Computed values

Co [P63/mmc], in tension along [0001], other stresses relaxed by DFT-PBEsol (remark: past the first instability in PBEsol) => total magnetization per 2-atom cell under 12.5% tensile strain 3.34 μB, total magnetization per 2-atom cell under 15% tensile strain 3.37 μB, total magnetization per 2-atom cell under 17.5% tensile strain 3.4 μB, total magnetization per 2-atom cell under 20% tensile strain 3.43 μB, total magnetization per 2-atom cell under 22.5% tensile strain 3.46 μB, total magnetization per 2-atom cell under 25% tensile strain 3.48 μB
Fe [Im-3m], in shear on (123) along [-1-11], other stresses relaxed by DFT-PBEsol => total magnetic moment per 1-atom cell at 0% shear strain 2.1 μB, total magnetic moment per 1-atom cell at 1.4% shear strain 2.1 μB, total magnetic moment per 1-atom cell at 3.5% shear strain 2.1 μB, total magnetic moment per 1-atom cell at 7% shear strain 2.11 μB, total magnetic moment per 1-atom cell at 10.5% shear strain 2.13 μB, total magnetic moment per 1-atom cell at 14% shear strain 2.16 μB